Calculations on MnRhAl2 [P4/mmm] with r²SCAN+DMFT at 600 K with a fixed double counting, paramagnetic, from the conductivity under 0.5 eV yield a DMFT plasma frequency from the optical conductivity below 0.5 eV of 3.62 eV.

Calculations on Co3Mn2Si [P63/mmc, No. 194] (double counting: fixed, bands: r2scan, kelvin: 600, wavelength: 5000) with r²SCAN+DMFT at 600 K with a fixed double counting, paramagnetic, from the conductivity under 0.5 eV yield a DMFT plasma frequency from the optical conductivity below 0.5 eV of 4.65 eV.

Calculations on TbFe4B [P6/mmm] with r²SCAN+DMFT at 600 K with a fixed double counting, paramagnetic, from the conductivity under 0.5 eV yield a DMFT plasma frequency from the optical conductivity below 0.5 eV of 4.33 eV.

With r²SCAN+DMFT at 600 K with a fixed double counting, paramagnetic, from the conductivity under 0.5 eV, we obtain for Sc2CrC3 [Pbam] (double counting: fixed, kelvin: 600, wavelength: 555) a DMFT plasma frequency from the optical conductivity below 0.5 eV of 3.28 eV.